Computed values

Compound & Symmetry & System & Theory & Remark & Result \\
\hline
a-InGaZnO$_{4}$ obtained at a quenching rate of 3 K ps⁻¹ & - & O atom (bonded to 1 In and 3 Zn at 1.89 to 2.21 Å), quenched, defect-free, sample ID 6 & r2SCAN with semicore states & such values missed their lab check; a learned potential made the glass & oxygen-17 quadrupolar coupling C_Q -1.65 MHz \\
adsorbate-free β-Ga$_{2}$O$_{3}$(010) & - & reaction Ga* + 3 HCl(g) + CH3CN(g) → Ga vacancy holding 3 H + GaCl3(CH3CN)(g) at a top Ga atom (originally bonded to 3 O), 1.37 nm² surface cell & RPBE//r2SCAN+rVV10 & not checked against measurements; the surface is metastable, as it has a lower form & overall energy of reaction per atom etched -4.54 eV \\
otherwise Cl-covered Si(001)-2×1 & - & reaction GeH3SiH3(g) → GeH3* + SiH3* (dissociative adsorption) at the two atoms of one dimer (bare Si and bare Si), 2.36 nm² cell & HSE06-D3(BJ)//r2SCAN+rVV10 with a ωB97M-V cluster correction & r2SCAN+rVV10 missed its lab check on barriers; a lower path may exist & energy barrier relative to the adsorbed reactants 1.02 eV; saddle-point energy relative to the reactant asymptote 0.18 eV; reverse activation energy 2.93 eV \\
Ruddlesden-Popper Sr$_{5}$Ti$_{4}$O$_{13}$ with 2 K_Sr + 2 Ta_Ti in a supercell of 2 formula units & - & most stable ordering found, fully relaxed to zero stress, space group C2, a ≤ b in the undistorted Ruddlesden-Popper cell & PBEsol & not checked against measurements; the cell is polar, so this may be a frozen ferroelectric's response; includes local shifts around the defects & ionic polarisation using formal charges 3.4 μC/cm² \\
P21/c Hf$_{0.5}$Zr$_{0.5}$O$_{2}$ with 6.25% of the cations replaced by Sr, charge-balanced by O vacancies at 3.12% site concentration & - & coherent with the (111) plane of the polar phase at +2% biaxial strain, in its own most stable orientation, one SQS supercell (Hf$_{15}$Zr$_{15}$Sr$_{2}$O$_{62}$) & HSE06 on r2SCAN+rVV10 geometries & not checked against measurements & energy relative to the polar orthorhombic Pca2_1 film -1.1 meV per formula unit \\
orthorhombic IrSi & No. 62 & lanthanum replacing silicon, element-rich limits at μ$_{i}$ = μ$_{i}$(pure element) or where a vacancy formation energy reaches zero, other compounds neglected & optB86b-vdW on r2SCAN geometries & not checked against measurements; may not be converged with the cell's size & solution energy of La under Ir-rich conditions, relative to bulk La 1.40 eV; solution energy of La under Si-rich conditions, relative to bulk La 2.70 eV \\
orthorhombic YF3 & Pnma & Br on F's site, on the 4c site with 3 Y + 8 F neighbours at a mean 2.63 Å & r2SCAN with HSE06 band edges & the carriers may be the host's own; a charge may not be stable; the host's gap may be too narrow; the carriers probably lie mostly on the host's atoms & (0/3-) CTL above the VBM 9.43 eV; (0/3-) CTL below the CBM 0.83 eV; (3-/4-) CTL above the VBM 9.76 eV; (3-/4-) CTL below the CBM 0.50 eV \\
H interstitial near where HfO$_{2}$ meets the (110) face of GaAs & - & 1.9 Å into the GaAs from interface 2, the lower (110) face of GaAs against HfO2, bonded to 1 As + 1 Ga at charge +1, bonded to 1 Ga at charge -1 & HISS & one site in one model; a metastable level in HSE06; its depth differs with its charge; the same calculation in HSE06 missed its lab check & ε(+1/0) − E$_{VBM}$, GaAs 1.25 eV \\
zircon (ZrSiO$_{4}$) & - & zirconium monovacancy complexed with hydrogen at an interstitial site, charge -1, C1 symmetry, atom: the defect's H, with 1 O as neighbours & r2SCAN & - & largest wavenumber from the one-atom partial Hessian (rest of the lattice frozen) 3422 1/cm; ν̃_E (intermediate-stiffness axis, all other atoms fixed) 862 1/cm; ν̃_E (softest axis, all other atoms fixed) 570 1/cm \\
one Ar atom on free-standing monolayer 1H-MoSe2 with O in place of one Se of the upper face & - & - & rev-vdW-DF2 on r2SCAN+rVV10 geometries & r2SCAN+rVV10 missed its lab check on the few such cases measured; bonds of the sheet break open; new bonds form within the sheet; partly strain, at r2SCAN+rVV10's lattice constant & energy at the top of the permeation barrier, measured from the gas-phase level 8.34 eV \\
wurtzite GaN & - & aluminum replacing gallium complexed with fluorine at an interstitial site, charge 0, spin 1/2, about Cs symmetry, nucleus: F with 1 Al at 1.72 Å, part of the defect, 2.1 Å from the atom with the most spin & r2SCAN on HSE06 geometries & this charge is never the stable one; in a test radical the isotropic part was over 25% off the all-electron value & a$_{iso}$(¹⁹F) 426 MHz; axial component b of the fluorine-19 hyperfine interaction (A∥ = a$_{iso}$ + 2b) 159 MHz \\
OH-terminated a-Al$_{2}$O$_{3}$, reconstructed, then dosed with HF at 5.4 nm⁻² & - & recoil ejection of AlF2 from the surface, outward normal kick, whole AlF$_{2}$ moiety, anchored by 2 Al-O and 1 Al-F bonds, Al 1.29 Å below the highest atom, 1.11 nm² cell, 0 K & r2SCAN+rVV10 on r2SCAN geometries & not checked against measurements; a learned potential made the glass & frozen-geometry removal energy E$_{rem}$ of neutral AlF$_{2}$ 9.81 eV \\
beryllium-doped 4H-SiC (P6_3mc) containing 3.0×10²¹ cm⁻³ of substitutional Be_Si (6.25% of that sublattice) & - & neutral dopant in a periodic supercell, hexagonal site with 4 C neighbors, undoped r2SCAN lattice parameters, 3m site symmetry, without SOC & LAK on r2SCAN geometries & not checked against measurements; another form is close in energy, and other methods may prefer it; its carriers are neither clearly free nor bound & dopant-induced shift of the lowest split conduction-band-edge level in the minority spin channel 0.151 eV; minority-spin CB edge spectral weight in the lowest split component 67 %; minority-spin CB edge shift (doped − undoped), second-lowest split level 0.475 eV; spectral weight of the second-lowest minority-spin level derived from the conduction-band edge 23 %; shift on doping of the third-lowest level of the split conduction band edge (minority spin) 0.624 eV; spectral weight of the third-lowest level into which the conduction band edge splits, minority spin 8 % \\
m-HfO$_{2}$(001) on a-SiO$_{2}$ & - & O atom (bonded to 4 Hf at 2.13 to 2.25 Å; 3.0 Å from the defect's centre; 2.7 Å into the monoclinic HfO2 from the interface) at an O vacancy (charge 0; 3.5 Å into the monoclinic HfO2 from the interface) in a stack & HSE06 ΔSCF & atoms' shifts narrowly missed their lab check; one small model of the interface & O 1s binding energy shift with respect to the same atom without the defect -0.08 eV \\
reaction of ZrCl$_{4}$ with Si$_{2}$Cl$_{6}$ to form Zr(SiCl$_{3}$)Cl$_{3}$ and SiCl$_{4}$ in the gas phase & - & - & ωB97M-V//ωB97X-D3(BJ) & not checked against measurements; an atom bridges the metal and another atom in the product & enthalpy change from reactants to products at 298 K 93.2 kJ mol⁻¹; ΔG$_{r}$ at 1 bar and 100 °C 88.8 kJ mol⁻¹; ΔG$_{r}$ at 1 bar and 200 °C 87.4 kJ mol⁻¹; ΔG$_{r}$ at 1 bar and 300 °C 86.0 kJ mol⁻¹; ΔG$_{r}$ at 1 bar and 400 °C 84.4 kJ mol⁻¹ \\
CHCHC* → CHC* + CH* on Si-terminated Mo$_{5}$Si$_{3}$(110) & - & - & harmonic transition-state theory on r2SCAN+rVV10//rev-vdW-DF2 & the same calculation in rev-vdW-DF2 missed its lab check on barriers & log10(k$_{f}$/s⁻¹) at 200 °C 4.8; log10(k$_{f}$/s⁻¹) at 300 °C 6.3; log10(k$_{f}$/s⁻¹) at 400 °C 7.3; base-10 logarithm of the per-site reverse rate constant in s⁻¹ at 300 °C and unit coverages 5.4 \\